## AgAlSeS (Cc, no. 9)
DFT-r2SCAN results
centroid of the occupied S 3p PDOS (E_VBM = 0): -3.19 eV

## Y₃In₃ZrSe₈ (R3̄m, no. 166)
r2SCAN+rVV10 results
centroid of the occupied Se 4p PDOS (E_VBM = 0): -3.44 eV

## Ba₂LaMnSe₅ (Cmc2₁, no. 36)
r2SCAN+rVV10 results
centroid of the occupied Mn 3d PDOS (E_VBM = 0): -2.73 eV
selenium 4p occupation number per atom: 5.0
centroid of the occupied Se 4p PDOS (E_VBM = 0): -1.72 eV

## Rb₂CeAg₂S₄ (C2/m, no. 12)
r2SCAN+rVV10 results
centroid of the occupied Ce 4f PDOS (E_VBM = 0): -1.14 eV
sulfur 3p occupation number per atom: 4.8
centroid of the occupied S 3p PDOS (E_VBM = 0): -2.28 eV

## RbPbRhCl₆ (P312, no. 149)
r2SCAN+rVV10 results
centroid of the occupied Rh 4d PDOS (E_VBM = 0): -2.31 eV
chlorine 3p occupation number per atom: 5.4
centroid of the occupied Cl 3p PDOS (E_VBM = 0): -2.68 eV

## AgGaTeSe (Cc)
r2SCAN+rVV10 results
centroid of the occupied Te 5s PDOS (E_VBM = 0): -11.29 eV
tellurium 5p occupation number per atom: 4.4
centroid of the occupied Te 5p PDOS (E_VBM = 0): -2.65 eV
selenium 4p occupation number per atom: 4.6
centroid of the occupied Se 4p PDOS (E_VBM = 0): -3.25 eV

## KTl₂RuCl₆ (Pmmn, no. 59)
r2SCAN+rVV10 results
centroid of the occupied Ru 4d PDOS (E_VBM = 0): -2.35 eV
chlorine 3p occupation number per atom: 5.4
centroid of the occupied Cl 3p PDOS (E_VBM = 0): -3.22 eV

## ThI₃Cl (C2/m, no. 12)
r2SCAN+rVV10 results
centroid of the occupied Cl 3p PDOS (E_VBM = 0): -3.57 eV

## SrCeCuSe₂S (Cmcm, no. 63)
r2SCAN+rVV10 results
centroid of the occupied Se 4p PDOS (E_VBM = 0): -3.29 eV
sulfur 3p occupation number per atom: 4.9
centroid of the occupied S 3p PDOS (E_VBM = 0): -4.16 eV

## Cs₄EuSn₃Se₉ (R3, no. 146)
r2SCAN+rVV10 results
centroid of the occupied Sn 5s PDOS (E_VBM = 0): -9.35 eV
tin 5p occupation number per atom: 2.1
selenium 4p occupation number per atom: 4.7
centroid of the occupied Se 4p PDOS (E_VBM = 0): -3.29 eV